Calculated properties

RhAl<sub>4</sub> [I4/m, no. 87] by revPBE -> density of states within about 0.2 eV of the Fermi level 0.359 states/eV per atom
Sn<sub>2</sub>Ge<sub>5</sub>Pb [P3m1, no. 156] by GGA-PBE -> density of states within about 0.2 eV of the Fermi level 0.233 states/eV per atom
Sc2PCl [Fmmm], at 3 GPa by r²SCAN -> density of states within about 0.2 eV of the Fermi level 0.635 states/eV per atom
Tl [Fm-3m], +4.5% shear strain between [001] and [110] by DFT-LDA -> density of states within about 0.2 eV of the Fermi level 0.515 states/eV per atom, mean Fermi velocity 11.88 10⁵ m/s, energy relative to the unstrained cell 1.255 meV/atom, shear stress 0.300 GPa
CuCdAsBr, two-dimensional crystal by GGA-PBE -> density of states within about 0.2 eV of the Fermi level 0.243 states/eV per atom
NbWSe<sub>2</sub>Te<sub>2</sub> [P3m1, no. 156] by GGA-PBE -> density of states within about 0.2 eV of the Fermi level 0.559 states/eV per atom
CoNi2Si6 [I4/mmm], at 6 GPa by GGA-PBEsol -> density of states within about 0.2 eV of the Fermi level 0.135 states/eV per atom
WMo<sub>2</sub> [Fmmm, no. 69] by GGA-PBE -> density of states within about 0.2 eV of the Fermi level 0.549 states/eV per atom, mean Fermi velocity 7.536 10⁵ m/s